First-principles data

Q: What does r2SCAN give for CoPd<sub>2</sub>Se<sub>4</sub> (C2/m, no. 12)?
A: The plasma frequency is 3.46 eV, the rms Fermi velocity is 4.54 ×10⁵ m/s, the resistivity times mean free path is 20.1 ×10⁻¹⁶ Ω m², the lowest plasma frequency is 3.35 eV, the highest plasma frequency is 3.54 eV and the resistivity times mean free path along best axis is 19.0 ×10⁻¹⁶ Ω m².